Simulation summary

Within PET-MAD-S 1.6+D3(BJ) (machine-learned potential), AgGa3As2Se2 (P-4m2) (-1.2% biaxial strain in the (110) plane) is found to have an E(ε) − E(0) of 1.777 meV atom⁻¹ and a ⟨σ_∥⟩ (tension positive) of -1.017 GPa.
2H-ScCuO2 (uniaxial [0001] strain of +2%, laterally clamped) was studied in PET-OMat-S+D3(BJ) (machine-learned potential), where its E(ε) − E(0) equals 5.919 meV atom⁻¹ and its applied uniaxial stress (σ > 0 for tension) equals 7.350 GPa.
Al4CO4 (aluminium tetraoxycarbide) (Cmc21) ((001) biaxial strain, ε_∥ = +1%, ε_⊥ = 0) was studied in PET-OMAD-S+D3(BJ) (machine-learned potential), where its E(ε) − E(0) equals 2.387 meV atom⁻¹ and its ⟨σ_∥⟩ (tension positive) equals 3.051 GPa.
Sc4PSe3 (Pm-3m) (-2% (111) biaxial strain) was studied in PBEsol, where its E(ε) − E(0) equals 6.946 meV atom⁻¹ and its ⟨σ_∥⟩ (tension positive) equals -2.938 GPa.
ordered Mg0.4Hg0.2Zn0.4Te (R3m) (+2.25% [0001]/[11-20] shear strain) was studied in LDA, where its E(ε) − E(0) equals 0.551 meV atom⁻¹ and its shear stress τ equals 0.251 GPa.
Within SevenNet-0 (machine-learned potential), ScPdNi4 (F-43m) (+1.5% uniaxial strain along [110]) is found to have an E(ε) − E(0) of 1.195 meV atom⁻¹ and an applied uniaxial stress (σ > 0 for tension) of 1.966 GPa.
Within LDA, wurtzite GaP (P63mc) (+0.75% biaxial strain in the (10-10) plane) is found to have an E(ε) − E(0) of 1.353 meV atom⁻¹ and a ⟨σ_∥⟩ (tension positive) of 1.448 GPa.
CoPt4Ni (P4/mmm) (+1.5% uniaxial strain along [100]) was studied in MACE-MPA-0 (machine-learned potential), where its E(ε) − E(0) equals 2.389 meV atom⁻¹ and its applied uniaxial stress (σ > 0 for tension) equals 3.414 GPa.
HfRuIrAl (F-43m) (+2% uniaxial strain along [111], other dimensions held) was studied in LDA, where its E(ε) − E(0) equals 6.915 meV atom⁻¹ and its applied uniaxial stress (σ > 0 for tension) equals 7.520 GPa.
Within GAM, BaCaNi (P21/m) ([100] axis strained uniaxially by -1%) is found to have an E(ε) − E(0) of 0.319 meV atom⁻¹ and an applied uniaxial stress (σ > 0 for tension) of -0.206 GPa.
Within r²SCAN, HfZrGe2O8 (I-4m2) (+3% biaxial strain in the (100) plane) is found to have an E(ε) − E(0) of 29.72 meV atom⁻¹ and a ⟨σ_∥⟩ (tension positive) of 12.76 GPa.
Within rev-vdW-DF2, Na2TaBiO6 (R3) (+0.8% (0001) biaxial strain) is found to have an E(ε) − E(0) of 0.931 meV atom⁻¹ and a ⟨σ_∥⟩ (tension positive) of 1.523 GPa.
Within PBEsol, MgCd2Zn4O7 (Cm) (+1% (001) biaxial strain) is found to have an E(ε) − E(0) of 1.482 meV atom⁻¹ and a ⟨σ_∥⟩ (tension positive) of 2.200 GPa.
Ga5PAs4 (I-4m2) (+1.6% biaxial strain in the (001) plane) was studied in TM (remark: doubtful: the cell may not be fully relaxed), where its E(ε) − E(0) equals 4.228 meV atom⁻¹ and its ⟨σ_∥⟩ (tension positive) equals 1.903 GPa.
Within LDA, chalcopyrite zinc germanium diarsenide ([100] axis strained uniaxially by -3%) is found to have an E(ε) − E(0) of 4.741 meV atom⁻¹ and an applied uniaxial stress (σ > 0 for tension) of -2.247 GPa.
TiMnCoSn (F-43m) (-1.5% biaxial strain in the (001) plane) was studied in PET-OMat-S (machine-learned potential), where its E(ε) − E(0) equals 6.553 meV atom⁻¹ and its ⟨σ_∥⟩ (tension positive) equals -5.035 GPa.